First-principles data

DFT-PBEsol predicts that wurtzite silicon carbide (under 20 GPa) has an elastic constant C33 of 649.9 GPa, an elastic constant C44 of 154.5 GPa, a Hill-averaged Poisson ratio of 0.231, an aggregate compressional wave velocity VP of 12.65 km s⁻¹, an aggregate shear-wave velocity VS of 7.484 km s⁻¹ and an elastic-constant Debye temperature TD of 1163 K. When SiC (phase not stated) at ambient pressure is measured, the Poisson's ratio is 0.16 (ceramic, hot pressed), the longitudinal speed of sound is 11400 m/s, or 11.4 km/s (ceramic, sintered, high density plate, ultrasound), the transverse speed of sound is 7600 m/s (ceramic, 1.8% porosity) and the Debye temperature is 1200 K (298 K).
DFT-PBEsol predicts that Hf3ZrN4 (space group P4/mmm) has an elastic constant C33 of 624.6 GPa, an elastic constant C44 of 129.0 GPa, a Hill-averaged Poisson ratio of 0.252, an aggregate compressional wave velocity VP of 6.432 km s⁻¹, an aggregate shear-wave velocity VS of 3.705 km s⁻¹ and an elastic-constant Debye temperature TD of 543.0 K.